| crystal | symmetry | method | remark | excess enthalpy over a mechanical mixture of Amm2 GaAl₃As₄ and Amm2 GaAl₃Sb₄ [meV per atom] |
|---|---|---|---|---|
| GaAl₃Sb₃As | Amm2, #38 | r2SCAN+D3(BJ) | doubtful: it includes the strain energy of another functional's geometry | 41.16 |